First-principles data

the reaction CH2CCHC* → CHCCHC* + H* on Al/Ir-terminated IrAl(110) was studied in RPBE//rev-vdW-DF2 (remark: not checked against measurements), where its reaction energy (each species adsorbed separately) equals -0.18 eV.

An O atom (of a hydroxyl; neighbours Ga at 1.97 Å (which has 5 O), Zn at 2.08 Å (4 O), In at 2.32 Å (3 O); H at 0.987 Å; 0.99 Å from the defect) at interstitial H (charge -1; as a hydroxyl; nearest metals Ga at 2.4 Å, Zn at 2.4 Å, Ga at 2.6 Å, In at 2.8 Å and Zn at 2.9 Å) in non-crystalline In–Ga–Zn oxide with [In]:[Ga]:[Zn] = 2:2:1 was studied in LAK on r2SCAN geometries (remark: such values missed their lab check; a learned potential made the glass; it may ionize in a larger cell; metals trap two of the electrons, and in HSE06 such forms are almost never as stable as charge +1), where its quadrupole coupling C_Q of ¹⁷O equals -5.37 MHz and its field-gradient asymmetry η equals 0.76.

Within RPBE//rev-vdW-DF2, B3 AlP (remark: not checked against measurements; has imaginary modes) is found to have a harmonic enthalpy of formation at 298 K (from solid Al and black phosphorus) of -0.649 eV/atom.

Within rev-vdW-DF2, CH3C(C)N(a) → CH3CC(a) + N(a) on NiAl(110)-Al/Ni is found to have a C-N distance in the transition state (breaking bond) of 2.08 Å, a magnitude of the transition state's imaginary frequency (rigid slab) of 413 cm-1, a net Bader charge on the adsorbate in the transition state of -2.45 e and a zero-point correction to the forward barrier of -0.08 eV.

A Cl atom (bonded to Si; one of 2 alike) of intact adsorbed SiCl2 on bare Cu(111) (coverage 1.14 per nm²) was studied in PBEsol ΔSCF on r2SCAN+rVV10 geometries (remark: not checked against measurements; at best metastable, as a reacted form is lower), where its core-level Cl 2p3/2 binding-energy shift (relative to Cl bonded to Si in gaseous SiCl2, after adding the adsorbate-free surface's work function) equals -2.38 eV.

Within r²SCAN, an O atom (bonded to 1 In and 2 Zn; 3.22 Å from the defect) at an O vacancy holding one H (charge +1; as H on metal; the missing O was bonded to 1 In and 3 Zn; nearest metals Zn at 1.8 Å, Zn at 2.0 Å, In at 2.2 Å, Zn at 2.6 Å and Ga at 3.3 Å) in InGaZnO4 in the amorphous state (remark: not checked against measurements; a learned potential made the glass; without the cell's charged background, about 0.2 eV higher per unit of positive charge; with the core hole its sign may differ) is found to have an initial-state O 1s binding-energy shift (relative to its element's mean in the defect-free film) of -0.48 eV and an initial-state O 1s binding-energy shift (relative to the same atom without the defect) of 0.21 eV.

Within B2GP-PLYP-D3(BJ)//ωB97X-D3(BJ), ion-pair production in the gas phase (e + HCOCl → CHCl⁺ + O⁻ + e) (remark: not checked against measurements) is found to have a thermochemical threshold energy at 0 K of 15.38 eV.

Within r2SCAN+rVV10, one V atom on free-standing pristine hexagonal bilayer SiO2 (remark: not checked against measurements) is found to have a barrier to pass through the sheet from where it lands of 0.43 eV.

a Ge dangling bond (backed by two Si and one Ge) with added H near the interface of SiO2 on relaxed Si0.5Ge0.5(001) (0.5 Å into the Si0.5Ge0.5 from interface 2) was studied in HSE (remark: one site in one model; shallow levels aren't counted; a lower structure may be missing), where its stable charge across the gap of Si0.5Ge0.5 equals 0.00 e.

Within r2SCAN+rVV10, a wurtzite-type ZnO(0001) capacitor with Si-terminated CoSi2(111) electrodes at zero bias (8 cation planes thick, fluorite-type CoSi2 strained to fit the film, abrupt single-domain model, at the interface that the polarization points toward) (remark: not checked against measurements; an electrode reconstructed) is found to have a distance from the film's outermost cations to the electrode's first plane of 2.12 Å, a buckling of the electrode's first plane of 0.08 Å, a Bader charge of the nearer half of the electrode of -1.45 e/nm², a mean Bader charge of the film's outermost O of -1.25 e and a greatest height of the film's O beyond its outermost cations of -0.65 Å.

An O atom (bonded to 1 Ga and 3 Zn; 3.41 Å from the defect) at interstitial H (charge +1; as a hydroxyl; nearest metals Zn at 2.3 Å, Ga at 2.4 Å, Ga at 2.7 Å, Zn at 2.8 Å and Zn at 3.2 Å) in non-crystalline In–Ga–Zn oxide with [In]:[Ga]:[Zn] = 1:1:4 was studied in LAK on r2SCAN geometries (remark: such values missed their lab check; a learned potential made the glass; includes a lasting rearrangement of the glass), where its quadrupole coupling C_Q of ¹⁷O equals -2.62 MHz.

The yttrium–vacancy complex (Y_Al–V_Al) in AlN (net spin moment: 2 μB for charge -1, 1 μB for charge -2, metastable defect configuration for charge -1) was studied in HISS (remark: such barriers missed their lab check, and real ones can be far lower), where its Marcus capture barrier (hole capture at charge -2) equals 0.88 eV.

Within r2SCAN+rVV10, one He atom on free-standing graphene with a six-atom hole (one ring) (at the vdW adsorption minimum) is found to have a size of the largest atomic moment that opposes the main one (in its PAW sphere) of 0.58 μB and a size of the largest atomic moment (in its PAW sphere) of 0.58 μB.

An N atom (bonded to 2 C and Si, and to Co of the surface; one of 2 alike) of intact adsorbed SiMe2(NMe2)2 on pristine cobalt (0001) substrate (adsorbed at an areal density of 1.19/nm²) was studied in r2SCAN on r2SCAN+rVV10 geometries, where its Bader charge of N (ground state) equals -1.46 e.

Si–N bond scission in aqueous Si(CH3)2(NH2)-NHSiH3, a molecular model of SiCN, by H2O with the aid of H3PO4 (with 3 extra explicit water molecules and 1 M etchant, via an associative route) was studied in LC-ωPBE-D3(BJ)/SMD//B3LYP-D4 (remark: this method missed its lab check; the change with temperature is unreliable; ωB97M-V's Si-N barriers are far below those from measured etch rates), where its log10 of the Eyring rate per bond in s⁻¹ (80 °C, 1 mol/L of etchant) equals 6.7 and its log10 of the Eyring rate per bond in s⁻¹ (160 °C, 1 mol/L of etchant) equals 7.7.

Within GGA-PBEsol, wurtzite AlN containing 8.33 at.% boron relative to total cations ((0001) film, -1% epitaxial strain, one Al44B4N48 SQS supercell) (remark: the same calculation in r2SCAN+rVV10 missed its lab check) is found to have an electromechanical coupling kt² of 4.5 %.

MoCl5 adsorbed on a full inhibitor layer of ethanol (bound by EtOH → C2H5O* + ½ H2; 4.2 per nm²), less one molecule per cell, on clean (111) surface of platinum (1.67 nm² surface unit cell, gas-phase pressure of 10 Pa) was studied in transition-state theory on optB88-vdW//r2SCAN+rVV10 (remark: not checked against measurements; with estimated vibrations), where its log10 of the equilibrium fractional coverage by the intact molecule, ignoring reactions (400 °C) equals -3.7.

Within r²SCAN, O vacancy with added F near the amorphous SiO2/amorphous InGaZnO4 interface (z = 1.3 Å into amorphous InGaZnO4, with z = 0 at interface 1) (remark: one site in one model; a lower structure may be missing; not checked against measurements) is found to have a binding energy (positive if bound) relative to a free F atom (Fermi level at the VBM of amorphous InGaZnO4) of 3.58 eV, a binding energy (positive if bound) relative to a free F atom (Fermi level at mid-gap of amorphous InGaZnO4) of 4.33 eV and a binding energy (positive if bound) relative to a free F atom (Fermi level at the CBM of amorphous InGaZnO4) of 5.09 eV.

Mg-doped antipolar orthorhombic Pbca ZrO2 with 3.12% Mg on the cation sites and 1.56% charge-compensating O vacancies on the O sites (coherent with the (111) plane of the polar phase at +3% biaxial strain, in its own most stable orientation, one SQS supercell (Zr31MgO63)) was studied in HSE06 on r2SCAN+rVV10 geometries (remark: not checked against measurements; the polar phase is strongly distorted), where its highest filled level relative to the polar Pca21 film's (aligned at the anions) equals -0.03 eV and its lowest empty level relative to the polar Pca21 film's (aligned at the anions) equals -0.12 eV.

Within r2SCAN+rVV10, the removal of one surface atom as Ru(g) on O-adsorbed Ru(10-10) (θ = 17.4 O/nm², initially adsorbate-free surface) (periodic surface cell, 0.92 nm² in area) (remark: not checked against measurements; a rebuilt layer, which a real surface needn't reach; an upper bound; r2SCAN+rVV10's magnetism here may be an artefact) is found to have a removal energy (at the easiest site found, with any ligands taken from the surface) of 8.15 eV.

Within PW6B95-D3(BJ)//ωB97X-D3(BJ), the vapor-phase conversion of InCl3 and SiH2Cl2 into InHCl2 and SiHCl3 by exchange of ligands (remark: not checked against measurements) is found to have an activation enthalpy at 298 K (from separated reactants, singlet path) of 63.2 kJ/mol.

An O atom (neighbours Ga at 1.86 Å (which has 4 O), Zn at 1.94 Å (3 O), Zn at 2.05 Å (4 O), Zn at 2.06 Å (4 O); 2.91 Å from the defect) at an O vacancy (charge +1; the missing O was bonded to 2 In and 2 Zn; nearest metals Zn at 1.8 Å, Zn at 1.9 Å, In at 2.2 Å, In at 2.6 Å and Ga at 3.3 Å) in non-crystalline In–Ga–Zn oxide with [In]:[Ga]:[Zn] = 2:1:2 was studied in r²SCAN (remark: not checked against measurements; a learned potential made the glass; it may ionize in a larger cell; this form is never the stable one in HSE06), where its isotropic ¹⁷O hyperfine coupling equals -60.8 MHz, its principal ¹⁷O hyperfine value (smallest in size) equals -52.0 MHz, its principal ¹⁷O hyperfine value (middle in size) equals -52.0 MHz and its principal ¹⁷O hyperfine value (largest in size) equals -78.5 MHz.

The etch step (*Ge)2(*SiF)GeF + F2(g) → (*Ge)2GeF2 + *SiF2 (F2 breaking the Ge-Si dimer bond) on (100)-(2×1) Si0.5Ge0.5 with one F on each dimer atom (periodic surface cell, 1.22 nm² in area) was studied in RPBE//r2SCAN+rVV10 (remark: not checked against measurements; one random arrangement of the alloy), where its reaction energy (from the separated reactants to the product) equals -6.59 eV.

Within RPBE, gold-vacancy-assisted migration of gold-site aluminum in Au (path: the lowest for long-range travel) (remark: a rival form or path lies close; the same calculation in PBEsol missed its lab check) is found to have a lowest principal value of the saddle's elastic dipole less the ground state's orientation average (positive if it expands the crystal) of 0.9 eV, a middle principal value of the saddle's elastic dipole less the ground state's orientation average (positive if it expands the crystal) of 3.1 eV and a highest principal value of the saddle's elastic dipole less the ground state's orientation average (positive if it expands the crystal) of 4.1 eV.

The tin–vacancy complex (Sn_Si–V_Si) in Si (total spin moment of 1 μB in the -1 charge state and 0 μB in the -2 charge state) was studied in r²SCAN (remark: it has rearranged away from the named sites; one charge would lose its carrier to a band; such barriers missed their lab check, and real ones can be far lower), where its classical capture barrier from the configuration-coordinate curves (electron capture at charge -1) equals 0.01 eV and its Marcus capture barrier (electron capture at charge -1) equals 0.01 eV.

The ligand transfer F* + Al(CH3)3 → CH3* + AlF(CH3)2, which hands CH3 to a top Zn atom (originally bonded to 4 F and 1 O; already with 1 CH3 in place of as many F; already 4.5 Å from its original site) on fluorinated wurtzite ZnO(10-10), with 11.9 F per nm² (1.34 nm² cell) was studied in rev-vdW-DF2//r2SCAN+rVV10 (remark: not checked against measurements; the surface is metastable, as it has a lower form), where its adsorption energy before reaction (negative if bound) equals -1.70 eV, its reaction energy (from the separated reactants to the separated products) equals -0.46 eV, its reaction energy (from the separated reactants to the adsorbed products, before desorption) equals -1.02 eV and its desorption energy of the gaseous product equals 0.56 eV.

H3O⁺-mediated Ga–As bond hydrolysis in Ga(OH)2(H2O)–AsH2 (GaAs cluster model) in aqueous solution (hydrolysis reaction, 4 additional explicit waters, etchant concentration 1 mol/L) was studied in PBE0-D3(BJ)/SMD//B3LYP-D4 (remark: this method missed its lab check; includes the metal's uptake of water; the metal may hold too few waters), where its Gibbs energy of the reactant complex relative to the separated reactants (25 °C) equals -34.2 kJ/mol, its Gibbs energy of the first transition state relative to the separated reactants (3 H transfers, 25 °C) equals 31.6 kJ/mol, its Gibbs energy of the intermediate relative to the separated reactants (with the bond whole and no new group other than water on the metal, 25 °C) equals 5.0 kJ/mol and its Gibbs energy of the product complex relative to the separated reactants (25 °C) equals -0.9 kJ/mol.

Within ωB97X-D3(BJ), gaseous NFCl⁺ (singlet, cation of: chlorofluoronitrogen) is found to have a N-F distance of 1.274 Å, a N-Cl distance of 1.575 Å and a Cl-N-F angle of 112 degrees.

A Zn atom (bonded to 4 O; 3.26 Å from the defect) at an O vacancy (charge 0; the missing O was bonded to 3 In and 1 Zn; nearest metals Zn at 1.9 Å, In at 2.1 Å, In at 2.2 Å, In at 2.7 Å and Zn at 3.3 Å) in amorphous In-Zn oxide (In:Zn = 1:1) was studied in LAK on r2SCAN geometries (remark: such values missed their lab check; a learned potential made the glass; the structure isn't a minimum in HSE06; it may ionize in a larger cell), where its quadrupole coupling C_Q of ⁶⁷Zn equals -16.9 MHz.

the Σ5 (001) twist grain boundary in fcc Ir was studied in RPBE (remark: not checked against measurements), where its work of separation equals 4.04 J/m².

Within GGA-PBEsol, a vacant Zr lattice site in baddeleyite (ZrO2) (in the q = -4 charge state) (remark: a lower structure may have been missed; this charge state may not be the stable one) is found to have a distance from the vacant site to O (the nearest O) of 2.15 Å, a distance from the vacant site to O (the 2nd nearest O) of 2.19 Å, a distance from the vacant site to O (the 3rd nearest O) of 2.34 Å, a distance from the vacant site to O (the 4th nearest O) of 2.40 Å, a distance from the vacant site to O (the 5th to 6th nearest O) of 2.42 Å and a distance from the vacant site to O (the 7th nearest O) of 2.46 Å.

Aluminum-site germanium in cubic Al3Sc (space group Pm-3m, #221) was studied in RPBE + defect scattering theory (remark: not checked against measurements), where its residual resistivity in the dilute limit equals 1.84 μΩ cm per at.%.